First-principles data

ωB97X-D3(BJ) predicts that gaseous SnMe3(GeH3)⁻ (doublet, anion of: (germyl)trimethyltin) (remark: the ion is at best metastable) has a ∠(C–Sn–Ge)_max of 157 deg.